Compound	Space group	System	Theory	Result	experiment
monoclinic ZrTi3Si4	P2_1/m	+2.25% [010] uniaxial strain	r2SCAN	energy relative to the unstrained cell 4.874 meV/atom; uniaxial stress, positive in tension 4.682 GPa	-
rock salt lanthanum monophosphide	Fm-3m	ε_biax = +2.4% in the (001) plane, all other strains zero	PBE	mean distance to the nearest neighbour 3.027 Å; shortest distance from P to its first shell of neighbours 3.027 Å; longest distance from P to its first shell of neighbours 3.099 Å	-
hexagonal WMoSe4	P-6m2	ε_biax = +2.25% in the (0001) plane, all other strains zero	PBE+D3(BJ)	energy relative to the unstrained cell 13.27 meV/atom; mean in-plane stress, positive in tension 4.780 GPa	-
D022 TiAl3	I4/mmm	-	PBE	energy of formation -0.42 eV/atom	formation enthalpy = -0.3687 eV/atom (γ)